First-principles data

Within HISS, AgHg2InSe4 (silver mercury indium selenide) [I-42m] (-3% (001) biaxial strain, out-of-plane dimension fixed) is found to have a calculated band gap of 0.87 eV. Within r2SCAN0, Cd5HgSSe5 [R3] is found to have a calculated band gap of 2.28 eV. SiSe2 [I-42d] (constrained to the SiS2 lattice) was studied in GLLB-SC, where its calculated band gap equals 2.94 eV. In the lab, unstrained SiSe2 (phase not stated) shows a band gap of 2.4 eV. Within DFT (r2SCAN), CaMgZnAl [F-43m] (at 1.5 GPa) is found to have a calculated band gap of 0.00 eV. Within DFT (r2SCAN), LaCo2Ga2B (lanthanum cobalt gallium boride) [P4/mmm] (sheared by +2.25% between the [100] and [001] axes) is found to have a calculated band gap of 0.00 eV. Within PBEsol+DMFT, Nb5Pb intermetallic [Cmmm] is found to have a calculated band gap of 0.00 eV. Sc2Cd intermetallic [P6_3/mmc] was studied in hybrid DFT (HSE06), where its calculated band gap equals 0.00 eV. InPd intermetallic [P6_3/mmc] was studied in DFT (PBEsol), where its calculated band gap equals 0.00 eV. In the lab, InPd (B2, Pm-3m) shows a band gap of 0 eV (a metal, no gap). Within ωB97X, AgBS2 [C2/c] is found to have a calculated band gap of 7.32 eV. Within hybrid DFT (HSE06), Zr3N4 [Fd-3m] is found to have a calculated band gap of 1.57 eV. Experimentally, Zr3N4 (cubic (c-Zr3N4), I-43d) has a band gap of 1.6 eV. Within AM05, LaCu2Ga3 [P6/mmm] (+1.6% biaxial strain in the (10-10) plane, other dimensions held) is found to have a calculated band gap of 0.00 eV. MnAu4 intermetallic [I4/m] was studied in BEEF-vdW, where its calculated band gap equals 0.00 eV. Within DFT (PBEsol), Ca2Pd3Cu [R-3m] (on the lattice of Ca2Pd3Ag) is found to have a calculated band gap of 0.00 eV. ordered Hf0.5Ti0.5SiO4 [I-4m2] was studied in hybrid DFT (HSE06), where its calculated band gap equals 4.28 eV. Within DFT (r2SCAN), CuLi4NBrCl [Imm2] (biaxially strained by +0.5% in the (010) plane) is found to have a calculated band gap of 1.44 eV. Hg2ZnTe3 (mercury zinc telluride) [Imm2] was studied in hybrid DFT (HSE06), where its calculated band gap equals 0.58 eV.